Simulation summary

According to GGA-PBEsol, the Σ5 (430)/(100)[001] asymmetric tilt grain boundary in diamond-cubic Si (remark: from thin grains and few k-points, so it can be tenths of an eV off) has a highest occupied level relative to the bulk valence band maximum of -0.07 eV and a lowest empty level relative to the bulk conduction band minimum of 0.08 eV.
According to GGA-PBEsol, the Σ9 (114)[1-10] symmetric tilt grain boundary in rock-salt MgO (remark: from thin grains and few k-points, so it can be tenths of an eV off) has a highest occupied level relative to the bulk valence band maximum of 0.54 eV and a lowest empty level relative to the bulk conduction band minimum of -1.33 eV.
At the GGA-PBEsol level, the Σ7 (321)[-111] symmetric tilt grain boundary in diamond-cubic C (remark: from thin grains and few k-points, so it can be tenths of an eV off; the cell has a built-in field) shows a highest occupied level relative to the bulk valence band maximum of -0.12 eV and a lowest empty level relative to the bulk conduction band minimum of -0.40 eV.